DFT results

the rubidium copper bromide RbCuBr3 (space group Pbcn) was studied in DFT-r2SCAN, where its mean atomic volume equals 30.5 A^3/atom.
the zirconium titanium nickel silicide ZrTiNi2Si2 (space group Pmn21) was studied in DFT-r2SCAN, where its ΔEf equals -0.88 eV per atom.